DFT results

hybrid DFT (HSE06) predicts that Y2Mo2O7 pyrochlore (external pressure of 15 GPa) has a net magnetic moment of 0.36 μB/atom. SevenNet-0 (machine-learned potential) predicts that ZrRuSi (Pnma) (uniaxial strain ∥ [001]: -1.2%) has an energy relative to the unstrained cell of 0.615 meV/atom and a uniaxial stress, positive in tension of -0.989 GPa. vdW-DF-cx predicts that Sc5Co4In (P4/mmm) (remark: doubtful) has a density of states within about 0.2 eV of the Fermi level of 0.508 states/eV per atom and a spin polarisation near the Fermi level of 26.31 %. DFT (r2SCAN) predicts that Sr2HfVO6 (P-1) has a largest spin moment on one atom of 0.950 μB. WC predicts that La2FeTe (R-3m) (in the La2GaTe lattice) has a density of states within about 0.2 eV of the Fermi level of 1.582 states/eV per atom, a mean Fermi velocity of 1.801 10⁵ m/s, a spin polarisation near the Fermi level of -48.33 % and a largest spin moment on one atom of 2.224 μB. vdW-DF-cx gives a nanosheet of CdSn5O6 (remark: doubtful) an electron affinity of 3.42 eV. revTPSS predicts that In4GaP3As2 (Imm2) has an onset of strong absorption (10 per μm) of 1.888 eV, a reflectance at 589 nm of 39.64 %, a refractive index at 589 nm of 4.245, an extinction coefficient at 589 nm of 0.788, a refractive index at 193 nm of 1.166 and an extinction coefficient at 193 nm of 2.498. WC predicts that PX-phase PbTiO3 has a computed band gap of 2.26 eV. hybrid DFT (HSE06) gives RuRhCo2Al4 (I4/mmm) a formation energy of -0.81 eV/atom. DFT-PBEsol gives Fe8Co3Pt2Ni3 (Amm2) a density of states within about 0.4 eV of the Fermi level of 1.042 states/eV per atom, a spin polarisation near the Fermi level of -35.06 % and a largest spin moment on one atom of 2.671 μB. vdW-DF-cx gives Fe4IrRhSi2 (P-4m2) (remark: doubtful: it includes the strain energy of another functional's geometry) a formation energy of -0.37 eV/atom. MACE-MPA-0 (machine-learned potential) predicts that Hf3Bi2Sb (Cmcm) has a volume of 24.0 Å³/atom. DFT-PBEsol predicts that ordered Mg0.8Hg0.2S (R-3m) has a computed band gap of 0.85 eV. MACE-MPA-0 (machine-learned potential) predicts that SrNi2GaAl (I-4m2) has a lowest optical phonon at the zone centre (negative if imaginary) of 114.1 cm⁻¹. hybrid DFT (HSE06) gives RbCuCrTe2 (I-4m2) a computed band gap of 0.00 eV. r²SCAN+rVV10 gives Y7Ni2TeSe (Imm2) a volume of 25.3 Å³/atom. HSE06+D3 gives SnClI3 (P63mc) a computed band gap of 2.69 eV. PBEsol+DMFT predicts that Fe2Co2Pd5Au3 (Cm) has a largest lasting moment of a d shell in the paramagnet of 2.868 μB and a largest instantaneous moment of a d shell of 2.982 μB. DFT (r2SCAN) gives La3O4At (P4/mmm) a formation energy of -3.52 eV/atom. hybrid DFT (HSE06) predicts that PbZn3S3Te (R3m) (remark: doubtful: it includes the strain energy of another functional's geometry) has a formation energy of -0.66 eV/atom. DFT (LDA) predicts that Sn2MnSe3S3 (Cm) has a largest spin moment on one atom of 2.893 μB. DFT (r2SCAN) predicts that FeCo5Ge3 (P63/mcm) (remark: doubtful: it includes the strain energy of another functional's geometry) has a formation energy of -0.01 eV/atom. WC predicts that Ga2BN3 (Imm2) (external pressure of 10 GPa) has a hole mass (harmonic mean over directions) of 0.520 m_e. DFT (r2SCAN) predicts that Fe2Au5Si (Pbam) (remark: not the ground state) has a volume of 16.1 Å³/atom.